Calculated properties

When PtB [P-3m1] is calculated with DFT-LDA, the absorption length at 30.4 nm (TDDFT) is 12.7 nm, the absorption length at 58.4 nm (TDDFT) is 5.5 nm, the TD-DFT reflectivity R at λ = 30.4 nm is 2.14 % and the TD-DFT reflectivity R at λ = 58.4 nm is 25.1 %.